First-principles data

Calculations on a neutral Va_Ti center (site 2 of 4) in Pb₅HfTi₄O₁₅ (space group Cm, No. 8) (supercell size: 25 atoms) with HSE03 yield a theoretical widest band gap in the vicinity of the Fermi level of 1.984 eV and a theoretical HOMO-LUMO gap of 1.984 eV.
With r²SCAN+D3(BJ), we obtain for a Br_Se center (next to 3 Ga) in InGaSe₂ (space group P6₃mc, No. 186) (doped with 6.25% bromine and biaxially strained by -1.5% in the (0001) plane) a theoretical widest band gap in the vicinity of the Fermi level of 0.797 eV and a theoretical HOMO-LUMO gap of 0.000 eV.
Calculations on a neutral O vacancy (site 5 of 6) in InGa3O6 (space group Cm) (30-atom cell) with HSE06@PBE yield a theoretical widest band gap in the vicinity of the Fermi level of 2.199 eV and a theoretical HOMO-LUMO gap of 2.199 eV. As measured, (In0.25Ga0.75)2O3 (alloy) has a band gap of 4.55 eV (film).
Calculations on a 2D sheet of Sn₃S₄Se₂ with DFT-HSE06 yield a theoretical widest band gap in the vicinity of the Fermi level of 1.894 eV and a theoretical HOMO-LUMO gap of 1.894 eV.
Calculations on InGaAl₂O₆ (space group R3, No. 146) with WC yield a theoretical widest band gap in the vicinity of the Fermi level of 2.905 eV and a theoretical HOMO-LUMO gap of 2.905 eV.
Calculations on a neutral Va_O center (site 7 of 8) in Mg₂InAl₃O₈ (space group Cm, No. 8) (supercell size: 56 atoms) with DFT-r2SCAN yield a theoretical widest band gap in the vicinity of the Fermi level of 2.455 eV and a theoretical HOMO-LUMO gap of 2.455 eV.
With DFT-r2SCAN, we obtain for a Ga_Si center in Mg₂GeSiN₄ (space group Pc, No. 7) (1 out of 4) a theoretical widest band gap in the vicinity of the Fermi level of 3.700 eV and a theoretical HOMO-LUMO gap of 0.000 eV.
With PBE0@PBE, we obtain for Hf₂SnSiO₈ (space group I4̄m2, No. 119) a theoretical widest band gap in the vicinity of the Fermi level of 6.105 eV and a theoretical HOMO-LUMO gap of 6.105 eV.
With DFT-PBE, we obtain for a Pb_In center in InGaAl₂N₄ (space group P4̄2m, No. 111) (1 out of 4) a theoretical widest band gap in the vicinity of the Fermi level of 1.385 eV and a theoretical HOMO-LUMO gap of 0.000 eV.
With rVV10, we obtain for I substituting for S in Cd2SSe (space group P-4m2) (1 in 8) a theoretical widest band gap in the vicinity of the Fermi level of 0.501 eV and a theoretical HOMO-LUMO gap of 0.000 eV.
Calculations on a Se_N center (site 1 of 2) in phenacite-type Ge₃N₄ (1 out of 16) with WC yield a theoretical widest band gap in the vicinity of the Fermi level of 1.498 eV and a theoretical HOMO-LUMO gap of 0.000 eV.
With HSEsol, we obtain for a neutral Va_Si center (site 1 of 2) in YSi₂TaO₈ (space group I4̄m2, No. 119) (supercell size: 36 atoms) a theoretical widest band gap in the vicinity of the Fermi level of 3.636 eV and a theoretical HOMO-LUMO gap of 3.636 eV.
Calculations on SnSiO₄ (space group Cmmm, No. 65) (biaxially strained by +3% in the (010) plane (tetragonal {110})) with HSE06@PBE yield a theoretical widest band gap in the vicinity of the Fermi level of 2.889 eV and a theoretical HOMO-LUMO gap of 2.889 eV.
Calculations on a Bi_Si center in β-Si₃N₄ (1 out of 12) with r²SCAN0 yield a theoretical widest band gap in the vicinity of the Fermi level of 2.280 eV and a theoretical HOMO-LUMO gap of 0.000 eV. Experiment gives undoped Si3N4 (amorphous) a band gap of 5.0 eV (approximate value).
With PBE+D3(BJ), we obtain for a neutral Sn vacancy (site 2 of 2) in a sheet of Sn3PbO4 (32-atom cell) a theoretical widest band gap in the vicinity of the Fermi level of 1.821 eV and a theoretical HOMO-LUMO gap of 0.918 eV.
With MS2, we obtain for Hf₃ZrO₈ (space group P1, No. 1) a theoretical widest band gap in the vicinity of the Fermi level of 4.317 eV and a theoretical HOMO-LUMO gap of 4.317 eV.